Within r2SCAN+rVV10, BaAu2GeS4 (I222) is found to have an rms atomic displacement of barium per Cartesian direction at 0 K of 0.047 angstrom, an rms atomic displacement of gold per Cartesian direction at 0 K of 0.041 angstrom, an rms atomic displacement of germanium per Cartesian direction at 0 K of 0.043 angstrom and an rms atomic displacement of sulfur per Cartesian direction at 0 K of 0.055 angstrom. PtP2S6 (R3) was studied in r2SCAN+rVV10, where its rms atomic displacement of platinum per Cartesian direction at 0 K equals 0.031 angstrom, its rms atomic displacement of phosphorus per Cartesian direction at 0 K equals 0.045 angstrom and its rms atomic displacement of sulfur per Cartesian direction at 0 K equals 0.053 angstrom. Within r2SCAN meta-GGA, TaGe2 (No. 180) is found to have an rms atomic displacement of tantalum per Cartesian direction at 0 K of 0.028 angstrom and an rms atomic displacement of germanium per Cartesian direction at 0 K of 0.038 angstrom. Cu3TeS3Cl (R3m) was studied in r2SCAN meta-GGA, where its rms atomic displacement of copper per Cartesian direction at 0 K equals 0.058 angstrom, its rms atomic displacement of tellurium per Cartesian direction at 0 K equals 0.042 angstrom, its rms atomic displacement of sulfur per Cartesian direction at 0 K equals 0.053 angstrom and its rms atomic displacement of chlorine per Cartesian direction at 0 K equals 0.058 angstrom. InAlS3 (No. 36) was studied in r2SCAN+rVV10, where its rms atomic displacement of indium per Cartesian direction at 0 K equals 0.042 angstrom, its rms atomic displacement of aluminum per Cartesian direction at 0 K equals 0.056 angstrom and its rms atomic displacement of sulfur per Cartesian direction at 0 K equals 0.051 angstrom. Cd5TeS4 (No. 160) was studied in r2SCAN+rVV10, where its rms atomic displacement of cadmium per Cartesian direction at 0 K equals 0.048 angstrom, its rms atomic displacement of tellurium per Cartesian direction at 0 K equals 0.045 angstrom and its rms atomic displacement of sulfur per Cartesian direction at 0 K equals 0.054 angstrom. Within r2SCAN meta-GGA, Cu2CdGeSe2S2 (No. 5) is found to have an rms atomic displacement of copper per Cartesian direction at 0 K of 0.054 angstrom, an rms atomic displacement of cadmium per Cartesian direction at 0 K of 0.046 angstrom, an rms atomic displacement of germanium per Cartesian direction at 0 K of 0.041 angstrom, an rms atomic displacement of selenium per Cartesian direction at 0 K of 0.043 angstrom and an rms atomic displacement of sulfur per Cartesian direction at 0 K of 0.051 angstrom. YBiV2O8 (No. 119) was studied in r2SCAN meta-GGA, where its rms atomic displacement of yttrium per Cartesian direction at 0 K equals 0.036 angstrom, its rms atomic displacement of bismuth per Cartesian direction at 0 K equals 0.032 angstrom, its rms atomic displacement of vanadium per Cartesian direction at 0 K equals 0.037 angstrom and its rms atomic displacement of oxygen per Cartesian direction at 0 K equals 0.063 angstrom. Within r2SCAN+rVV10, HgCd4Te5 (R3m) is found to have an rms atomic displacement of mercury per Cartesian direction at 0 K of 0.050 angstrom, an rms atomic displacement of cadmium per Cartesian direction at 0 K of 0.050 angstrom and an rms atomic displacement of tellurium per Cartesian direction at 0 K of 0.044 angstrom. AgCoRhF6 (No. 149) was studied in r2SCAN+U, where its rms atomic displacement of silver per Cartesian direction at 0 K equals 0.045 angstrom, its rms atomic displacement of cobalt per Cartesian direction at 0 K equals 0.046 angstrom, its rms atomic displacement of rhodium per Cartesian direction at 0 K equals 0.037 angstrom and its rms atomic displacement of fluorine per Cartesian direction at 0 K equals 0.066 angstrom. Within r2SCAN+rVV10, Mn(SeO4)2 (C2/m) is found to have an rms atomic displacement of manganese per Cartesian direction at 0 K of 0.044 angstrom, an rms atomic displacement of selenium per Cartesian direction at 0 K of 0.041 angstrom and an rms atomic displacement of oxygen per Cartesian direction at 0 K of 0.066 angstrom. Sc2Si3 (No. 43) was studied in r2SCAN meta-GGA, where its rms atomic displacement of scandium per Cartesian direction at 0 K equals 0.044 angstrom and its rms atomic displacement of silicon per Cartesian direction at 0 K equals 0.051 angstrom.